We ran r²SCAN on Ba5Ga2Al3Ge in P-6m2 and found that its real part of the dielectric function at 633 nm is 3.3 and its optical dielectric constant (imaginary part, 633 nm) is 20.

We ran r²SCAN on UCu2Ge2 in I4/mmm and found that its Ge quadrupolar coupling magnitude is 41.7 MHz and its highest nuclear quadrupole resonance frequency of germanium is 6.94 MHz.

We ran r2SCAN+rVV10 on BaU2Te5 in I4/mcm and found that its mean net atomic charge of Ba from Bader analysis is 1.42 e, its mean net atomic charge of U from Bader analysis is 1.70 e and its mean net atomic charge of Te from Bader analysis is -0.96 e.

We ran r2SCAN+rVV10 on Cs2ZnCrS4 in Fddd and found that its net magnetization is 0.00 μ_B/atom.

When C22H16N2O in P1 is calculated with r2SCAN+rVV10, the electron DOS mass m_de is 4.6 m_e, the effective conduction band density of states (300 K) is 2.5e+20 cm^-3, the CB1–CB2 separation is 0.39 eV, the effective mass of holes is 24 m_e, the hole DOS mass m_dh is 13 m_e and the effective valence band density of states (300 K) is 1.2e+21 cm^-3.

When TaNi9Si2 in P4/mmm is calculated with r²SCAN, the Im ε_inter at ħω = 3 eV is 16 and the Im ε_inter at ħω = 5 eV is 8.4.

When Ti3SeBr4Cl3 in P3 is calculated with r2SCAN+U+rVV10, the n(Ti 3d) per atom summed over filled states is 2.5, the Ti 3d-band center vs. VBM (occupied states) is -2.32 eV, the n(Se 4p) per atom summed over filled states is 4.6, the Se 4p-band center vs. VBM (occupied states) is -1.92 eV, the n(Br 4p) per atom summed over filled states is 5.4 and the Br 4p-band center vs. VBM (occupied states) is -3.09 eV.

We ran r²SCAN on LiSnO(AsO4) in C2/c and found that its n(As 4p) per atom summed over filled states is 1.2, its As 4p-band center vs. VBM (occupied states) is -4.92 eV, its n(O 2p) per atom summed over filled states is 5.0 and its O 2p-band center vs. VBM (occupied states) is -2.42 eV.